Calculated properties

Q: What does PBEsol give for RbH8GaN4 (space group P4/n, #85) (remark: doubtful)?
A: The hole effective mass (harmonic mean over directions) is 3.008 m_e.

Task: estimate the PBEsol result for a 2D sheet of Sn3SSe5 (+1% in-plane biaxial strain).
Answer: hole effective mass (harmonic mean over directions) 0.393 m_e, strain energy per atom 2.128 meV per atom and average in-plane stress (tensile positive) 0.793 N/m

Q: What does mBJ give for Mg3CdGe2Si2N8 (space group P1, #1)?
A: The hole effective mass (harmonic mean over directions) is 1.351 m_e.

Task: estimate the PBEsol result for Si2GeO6 (space group C2, #5) ((001) plane strained biaxially by +2.4%) (remark: doubtful).
Answer: hole effective mass (harmonic mean over directions) 3.123 m_e

Q: What does r2SCAN+D4 give for InGaSeS (space group P3m1, #156)?
A: The hole effective mass (harmonic mean over directions) is 0.286 m_e.

Q: What does LDA give for ScInTiSiO7 (space group P1, #1)?
A: The hole effective mass (harmonic mean over directions) is 1.628 m_e.

Task: estimate the PBE result for zirconium orthogermanate (ZrGeO4) (space group P-4m2, #115) (at 3 GPa) (remark: doubtful).
Answer: hole effective mass (harmonic mean over directions) 1.519 m_e

Q: What does PBEsol+D3 give for Mg3H4O5 (space group P-3m1) (+2% uniaxial strain along [1-100], other dimensions held)?
A: The hole effective mass (harmonic mean over directions) is 1.284 m_e.

Q: What does PBEsol give for NbVO5 (space group Cm, #8) ((001) plane strained biaxially by -0.8%)?
A: The hole effective mass (harmonic mean over directions) is 2.054 m_e, the strain energy per atom is 1.945 meV per atom and the mean biaxial stress (tension positive) is -2.704 GPa.

Q: What does PBEsol give for InY3Al2N6 (space group P3m1, #156)?
A: The hole effective mass (harmonic mean over directions) is 0.486 m_e.

Q: What does mBJ give for lutetium orthotantalate (LuTaO4) (space group P-4m2, #115)?
A: The hole effective mass (harmonic mean over directions) is 1.742 m_e.

Q: What does PBEsol+D3 give for CaZn3O4 (space group P3m1, #156)?
A: The hole effective mass (harmonic mean over directions) is 1.176 m_e.